Simulation summary

Within ωB97M-V/SMD//B3LYP-D4, the breaking of the In-O bond in a cluster model of In2O3, In(OH)2(H2O)-OIn(OH)2(H2O), on reaction with HF in the aqueous phase (3 additional explicit waters, etchant concentration 1 mol L⁻¹, via initial coordination of the entering ligand to the metal, not the lowest route located) (remark: this method missed its lab check; the metal has fewer neighbors than in many solids, so may react far more easily than its film; the metal may hold too few waters; ωB97M-V's barriers on metals are below measured ones; forms with a further bridge, which can be much lower, were left out) is found to have an overall free-energy barrier ΔG‡ (25 °C, largest climb from the reactants or any earlier minimum) of 65.9 kJ mol⁻¹.

The etch step (*Si)2(*SiH)Si(OH) + HBr(g) → (*Si)(*SiH)SiBr(OH) + *SiH (HBr breaking the Si-Si back bond) on Si(100)-(2×1) slab, one OH plus one H per dimer, every OH on the same row side (1.18 nm² surface cell) was studied in RPBE//r²SCAN+rVV10 (remark: not checked against measurements), where its energy of adsorption before the reaction step (negative if bound) equals -0.09 eV and its reaction energy ΔEr from the isolated reactants to the product equals 0.08 eV.

a junction of two C40-phase TaSi2(0001) electrodes separated by a layer of O with an areal density of 6.7 atoms nm⁻² (bottom layer named first, in-plane close-packed directions parallel) was studied in PBEsol + spin-orbit coupling + Landauer transport (remark: the same calculation in r2SCAN missed its lab check on sharp joins of pure metals; an idealized interface; a lower structure may exist), where its RA product equals 6.05 fΩ m², its mean probability of electron backscattering at the interface equals 67.2 % and its Landauer G/A equals 0.1111 ×10¹⁵ S/m².

HCOO on Mo(110) with preadsorbed ethylbenzene (1.7 molecules/nm²) (1.75 nm² cell, PhEt: ethylbenzene) was studied in rev-vdW-DF2 (remark: the search may have missed a lower arrangement of the layer), where its shortest O–Mo bond length between adsorbate and surface equals 2.15 Å, its shortest C–Mo bond length between adsorbate and surface equals 2.28 Å, its internal O-C bond length of the adsorbate equals 1.38 Å and its internal C-H bond length of the adsorbate equals 1.10 Å.